Simulation summary

Task: estimate the r²SCAN result for HgBaO2 (space group Pnnm, orthorhombic).
Answer: electronic permittivity 3.97

Q: What does r²SCAN give for CsGeIO6 (space group P312, trigonal)?
A: The theoretical band gap is 3.42 eV.

Task: estimate the r²SCAN result for BiRa2F7 (space group Cm, monoclinic) (remark: without LO-TO splitting).
Answer: highest zone-center phonon 454 cm⁻¹

Task: estimate the HSE result for Be2ZnN2 (space group R-3m, rhombohedral).
Answer: theoretical least direct gap 2.88 eV

Task: estimate the an optimally tuned hybrid (PBE-based) result for NbSe2Cl2 (space group C2/m, monoclinic).
Answer: tuned share of exact exchange at short range 10.5 % and spread of the Wannier function that it's tuned on 3.39 Å²

Q: What does r²SCAN give for YbTh(PO4)2 (space group Pc) (temperature: 300)?
A: The lattice thermal conductivity in its best direction at 300 K by the Boltzmann equation in r2SCAN is 2.69 W/(m K), the mean lattice thermal conductivity with one isotope of each element at 300 K by the Boltzmann equation in r2SCAN is 2.27 W/(m K), the share of the heat-carrying phonons' scattering that is by four-phonon collisions at 300 K by the Boltzmann equation in r2SCAN is 8 %, the free path beyond which half of the heat is carried at 300 K by the Boltzmann equation in r2SCAN is 24.6 nm, the lattice thermal conductivity along a at 300 K by the Boltzmann equation in r2SCAN is 1.87 W/(m K) and the lattice thermal conductivity along b at 300 K by the Boltzmann equation in r2SCAN is 2.25 W/(m K).

Q: What does r2SCAN+rVV10 give for Ga2NiSe4 (space group I4/m, tetragonal)?
A: The formation energy is -0.51 eV per atom.

Task: estimate the r2SCAN+rVV10 result for LiAlBF7 (space group R3, rhombohedral).
Answer: formation energy -3.32 eV per atom

Task: estimate the r²SCAN result for L12 Al3Lu.
Answer: resistivity at 300 K of a square wire 8 nm wide in r2SCAN 26.4 μΩ cm

Task: estimate the r2SCAN+rVV10 result for Pb4Pt (space group P4/nbm, tetragonal).
Answer: highest plasma frequency of any direction 5.14 eV and difference between the highest and the lowest plasma frequency 0.41 eV

Task: estimate the r²SCAN result for PtLi2Se3 (space group C2/m, monoclinic).
Answer: electronic permittivity 10.80

Task: estimate the r²SCAN result for O1-lithium titanium disulfide.
Answer: least plasma energy over polarisations 1.14 eV, share of sunlight that a flat surface absorbs 68 %, plasmonic quality −ε1/ε2 at 633 nm 0.00, reflectance at 633 nm 18 %, transmittance of daylight through a film 10 nm thick 72 % and contrast of the reflectance between polarisations at 633 nm 9 points

Q: What does r²SCAN give for AgTh2 (space group I4/mcm, tetragonal)?
A: The magnetic moment is 0.00 μB per atom.

Q: What does r²SCAN give for Yb2BaSiO5 (space group I4/mcm, tetragonal)?
A: The volume is 13.6 Å³ per atom.

Task: estimate the r²SCAN result for Be2LiNaF6 (space group C2/c, monoclinic) (gap: G0W0, wavelength: 157, thickness: 500).
Answer: theoretical Kane energy of the transition across the least direct gap 1.59 eV

Q: What does r2SCAN, from the optical spectrum give for Li5MgAlSn (space group R3m)?
A: The plasma energy of the free electrons is 5.70 eV.